Calculated properties

When a surface O atom (bonded to Ta, and to Al of the adsorbate; 0.2 Å below the adsorbate-free surface's top heavy atom) beside the adsorbed product of the step O-H* + O-AlMeCl* → (O)2AlCl* + CH4 (earlier: AlMe2Cl monomer binds at O-H and loses Me as CH4) on amorphous Ta2O5 with a surface OH density of 4.7 nm⁻² (coverage 0.79 per nm²) is calculated with r2SCAN+rVV10 (remark: one small patch, and a learned potential made the glass; the surface is metastable, as it has a lower form; the product may have lower forms), the d(O–Ta) is 1.89 Å and the O(surface)-Al(adsorbate) bond distance is 1.75 Å.
When the reaction N2H4 → NHNH2* + H* (dissociative adsorption) on clean AlN(10-10) (0.93 nm² cell) is calculated with HSE06-D3(BJ)//r2SCAN+rVV10 (remark: r2SCAN+rVV10 missed its lab check on barriers), the activation energy from the adsorbed state is 0.09 eV, the transition-state energy relative to the separated reactants is -2.56 eV and the ΔE‡_rev is 0.74 eV.
When Al migration along the Σ9 (221)[1-10] symmetrical tilt grain boundary in fcc Rh is calculated with RPBE (remark: the same calculation in r2SCAN missed its lab check), the Q = E_f + E_m along [1-10] (E_f = 0 if no defect must form) is 1.54 eV, the Q = E_f + E_m along [11-4] (E_f = 0 if no defect must form) is 2.04 eV, the minimum activation energy over directions, referenced to bulk diffusion is -1.67 eV and the activation energy in the easiest direction minus the bulk value, plus the segregation energy is -1.74 eV.
When the reaction F(g) → F(surface) on Si(111) slab with F surface coverage of 11.7 atoms per square nanometre, built from the bare (2×2) surface with adatoms and rest atoms (1.53 nm² cell) is calculated with HSE06//r2SCAN+rVV10 (remark: r2SCAN+rVV10 missed its lab check on metals; a rebuilt layer, which a real surface needn't reach), the ΔE_r averaged over coverage from 0 to this value is -5.36 eV.
We ran r2SCAN with half a core hole on an O atom (neighbours Ga at 1.94 Å (which has 4 O), In at 2.22 Å (5 O), In at 2.22 Å (5 O), In at 2.30 Å (6 O); 1.67 Å from the defect) at an O vacancy (charge +2; the missing O was bonded to 2 In, 1 Ga and 1 Zn; nearest metals In at 2.0 Å, Ga at 2.1 Å, In at 2.6 Å, Zn at 2.8 Å and Zn at 3.2 Å) in a-InGaZnO (In:Ga:Zn = 3:1:2) (1 eV broadening, energy scale calibrated to ZnO's measured peak) (remark: such values missed their lab check; a learned potential made the glass; includes a lasting rearrangement of the glass) and found that its O K-edge absorption onset at a cross section of 0.25 Mb is 531.90 eV, its O K-edge XAS centroid (528–548 eV) is 538.17 eV, its O K-edge NEXAFS peak position (1st of 3) is 534.4 eV, its energy of the 2nd of 3 maxima in the oxygen K-edge X-ray absorption spectrum is 537.0 eV and its position of the 3rd of 3 oxygen K-edge X-ray absorption peaks is 539.4 eV.
We ran PBE0-D3(BJ)//ωB97X-D3(BJ) on the addition WOF4(g) + HBr(g) → W(OH)BrF4(g) (remark: not checked against measurements) and found that its singlet TS enthalpy relative to isolated reactants (T = 298 K) is 71.4 kJ mol⁻¹.
We ran HSE06 on r2SCAN geometries on InGaZnO4 (space group R3m) doped with 3.1×10²¹ cm⁻³ Ti on 25% of the Zn sites (crystal with Ga and Zn in separate layers, periodic array of neutral dopants, at the undoped r2SCAN lattice, site symmetry m, no spin-orbit coupling) (remark: not checked against measurements; another form is close in energy, and other methods may prefer it; the valence band edge is ill-defined) and found that its centroid of the second-lowest majority-spin Ti d band in the conduction band, measured from the valence band maximum is 5.80 eV, its lower edge of the second-lowest majority-spin Ti d resonance in the conduction band relative to the valence band maximum is 5.65 eV, its top of the second-lowest majority-spin Ti d-derived conduction-band level, measured from the valence band maximum is 5.88 eV, its occupancy of the second-lowest spin-majority Ti d band inside the conduction band is 0.0 % and its share on Ti of the second-lowest majority-spin Ti d level in the conduction band is 80 %.
When SiH3N(CH3)2* dissociation to N(CH3)2* and SiH3* on the Si-terminated Mo3Si(110) surface at a precoverage of 5.9 I nm⁻² (1.35 nm² cell) is calculated with optB88-vdW//rev-vdW-DF2 (remark: the same calculation in rev-vdW-DF2 missed its lab check on clean surfaces' barriers; the layer rearranges into a higher form than its reference, and a lower one may exist; it binds differently on the clean surface), the change in apparent activation energy relative to the clean surface, both measured from the gas phase is 2.49 eV.